We ran BEEF-vdW, on RPBE's structures on the (10-11) face of AlB2-type YB2 and found that its ΔE_ads of O* (DFT, BEEF-vdW) is -2.78 eV.
When the (0001) face of CaCu5-type NdPt5 (slab: large) is calculated with BEEF-vdW, on RPBE's structures, the ΔE_ads of O* (DFT, BEEF-vdW) is 0.26 eV.
We ran BEEF-vdW, on RPBE's structures on the (0001) face of intermetallic TaBe3 [R-3m, No. 166] and found that its ΔE_ads of O* (DFT, BEEF-vdW) is -2.34 eV.
When the (010) surface of VMo [Cmmm] is calculated with BEEF-vdW, on RPBE's structures, the ΔE_ads of O* (DFT, BEEF-vdW) is -2.36 eV, the ΔE_ads of N* (DFT, BEEF-vdW) is -2.09 eV and the BEEF-vdW adsorption energy difference (N minus O) is 0.26 eV.
We ran BEEF-vdW, on RPBE's structures on the (110) face of intermetallic PrAg2In [Fm-3m, No. 225] and found that its ΔE_ads of O* (DFT, BEEF-vdW) is -0.87 eV.
We ran BEEF-vdW, on RPBE's structures on the (101) face of orthorhombic perovskite SrMoO3 [Imma, No. 74] and found that its ΔE_ads of O* (DFT, BEEF-vdW) is -1.65 eV.
We ran BEEF-vdW, on RPBE's structures on the (31-1) face of Ti4N3 (titanium nitride) [C2/m, No. 12] (slab: large) and found that its ΔE_ads of O* (DFT, BEEF-vdW) is -2.778 eV.
When the (210) surface of ZrPtGe [Pnma] is calculated with BEEF-vdW, on RPBE's structures, the ΔE_ads of O* (DFT, BEEF-vdW) is -1.19 eV, the adsorption energy ΔE_ads of OOH calculated with the BEEF-vdW functional is 1.90 eV and the ΔE_O* − ΔE_OOH* (BEEF-vdW) is -3.09 eV.